Computed values

CoTeI (P21/m) by r2SCAN+rVV10 → hole mass (harmonic mean over directions) 1.242 m_e
LiSrHTa2O7 (Ama2, No. 40), ruthenium-for-tantalum substitution (RuTa) (6-fold site), Ru doping level: 12.5% by HISS (remark: doubtful: differences from other cells or methods may come from unequal k-meshes, smearings or other settings) → largest spin moment on one atom 1.844 μB